First-principles data

Compound, Symmetry, Functional, Remark, Energy of mixing from Au and In in the Im-3m structure [meV/atom]
cubic In3Au, No. 225, OFR2, doubtful: the cell and its end members may not have kept one structure, -13.59